{"compound": "Zn6SSe5", "space_group": "Cm", "method": "PET-OMAD-S (machine-learned potential)", "shear modulus (Hill average) [GPa]": 28.95, "Young's modulus (Hill average) [GPa]": 75.44, "Poisson's ratio (Hill average)": 0.303, "longitudinal speed of sound in a polycrystal [km/s]": 4.439, "transverse speed of sound in a polycrystal [km/s]": 2.360, "elastic Debye temperature [K]": 281.0}
{"compound": "hexagonal YNbN2S", "space_group": "P-6m2, No. 187", "method": "DFT-PBEsol", "shear modulus (Hill average) [GPa]": 66.23, "Young's modulus (Hill average) [GPa]": 174.4, "elastic constant C11 [GPa]": 253.5, "elastic constant C12 [GPa]": 148.2, "elastic constant C13 [GPa]": 100.6, "elastic constant C33 [GPa]": 232.7}